compound, case, theory, remark, result
pristine copper (100) substrate, "C atom (bonded to 3 H and Si; one of 3 alike) of intact adsorbed SiMe3(NMe2), coverage 0.99 per nm²", r2SCAN+rVV10, -, shortest bond length C-H 1.09 Å; longest bond length C-H 1.10 Å; bond length C-Si 1.86 Å; height above the adsorbate-free surface's top heavy atom 3.3 Å
bare amorphous Al2O3, "C atom (in CH3; bonded to 3 H, and to Al of the surface) of reacted SiMe3(NMe2) (split into C4H12NSi (on Al and O) and CH3 (on Al)), coverage 0.90 per nm²", r2SCAN+rVV10, "one small patch, and a learned potential made the glass; other products may be lower", shortest bond length C-H 1.09 Å; longest bond length C-H 1.10 Å; bond length C-Al (to the surface) 1.97 Å; height above the adsorbate-free surface's top heavy atom 1.6 Å